First-principles data

Cu2 In1 O4 Rb1 (space group Amm2); GGA-PBE; electronic density of states near the Fermi level (within about 0.2 eV) 0.491 states/eV per atom
Ag2Cu3InSn2 (space group Pm); r²SCAN; electronic density of states near the Fermi level (within about 0.2 eV) 0.326 states/eV per atom